crystal & space group & method & remark & formation energy per atom [eV/atom] \\
\hline
Si3C2Ge & P3m1 & PBEsol & doubtful: it includes the strain energy of another functional's geometry & 0.04 \\